{"compound": "Al₆PtSr", "space_group": "P4/mmm, no. 123", "system": "neutral Srᵢ center, 32-atom cell, from the pure elements", "method": "SCAN+rVV10", "remark": "doubtful: it includes the strain energy of another functional's geometry", "defect formation energy [eV]": 2.74}
{"compound": "W2GeSi3", "space_group": "P21/m", "system": "neutral W vacancy (next to 2 Ge and 8 Si), 24-atom cell, from the pure elements", "method": "hybrid DFT (HSE06)", "remark": "doubtful: it includes the strain energy of another functional's geometry", "defect formation energy [eV]": 3.11}